DFT results

BaP3 in C2/m by HSE → bulk modulus B0 45 GPa
BiO₆PbSb in P312 by MACE-MPA-0 (machine-learned potential) → bulk modulus B0 80 GPa
F₃Ir₂O₂ in C2/c by SevenNet-0 (machine-learned potential) → bulk modulus B0 102 GPa
Ag₂Cl₃Rb in Immm by GGA-PBEsol → bulk modulus B0 28 GPa
SrCaBi2O6 in R3 by GGA-PBEsol → bulk modulus B0 103 GPa
AlBaGa₃O₇ in P6₃ by GGA-PBEsol → bulk modulus B0 146 GPa
InRh₂Y₂ in Immm by GGA-PBEsol → bulk modulus B0 112 GPa
AgCo₆Cu₇ in Amm2 by PET-OMat-S (machine-learned potential) → bulk modulus B0 153 GPa